Calculated properties

compound  symmetry  system  functional  magnetic moment [μB/atom]
MnP-type FeP  Pnma  +3% biaxial strain in the (010) plane, other dimensions held  WC  0.00
TiVO4  Pnc2  -3% uniaxial strain along [001]  r²SCAN  0.17